First-principles data

Y3GePo2 in P-3m1 was studied in Ziman's formula (on r2SCAN's electron-phonon coupling, with PBEsol's spin-orbit correction), where its r2SCAN phonon-limited temperature coefficient of resistivity α at room temperature with any correction for spin-orbit coupling equals 0.346 % per K.
Within Boltzmann equation in r2SCAN, Ru2Sn3 in Pbcn (remark: without scattering by electrons) is found to have a κL,max/κL,min at room temperature (r2SCAN, BTE) of 1.56, a r2SCAN BTE phonon thermal conductivity κph in the direction of poorest heat conduction at room temperature of 1.37 W m⁻¹ K⁻¹ and an average lattice thermal conductivity at room temperature (r2SCAN) of 1.73 W m⁻¹ K⁻¹.
TiNbRe2 in Fm-3m was studied in the Boltzmann equation for a metal (on r2SCAN's electron-phonon coupling, with PBEsol's spin-orbit correction), where its conduction-electron mean free path at room temperature calculated with r2SCAN plus any correction for spin-orbit interaction equals 15.5 nm, its phonon-limited electrical resistivity at room temperature equals 6.70 μΩ cm, its r2SCAN square-wire resistivity ρ (w = 8 nm, T = 300 K, any SOC correction included) equals 20.3 μΩ cm, its τ_Drude (300 K, r2SCAN, SOC-corrected where applicable) equals 19.2 fs, its ratio of worst-direction to best-direction resistivity in r2SCAN, after any SOC correction equals 1.00 and its r2SCAN electron-phonon resistivity at room temperature in the lowest-resistivity direction, including any SOC correction equals 6.70 μΩ cm.
MgTaN₂ (magnesium tantalum nitride) in No. 166 was studied in r2SCAN+DMFT at 600 K with no U on the anions, paramagnetic, where its lowest plasmon energy ħω_p from DMFT (highest-conductivity or averaged polarization) equals 2.26 eV.